DFT results

Q: What does HSE give for Be2TeS (I-42d, no. 122)?
A: The theoretical band gap E_g is 2.99 eV.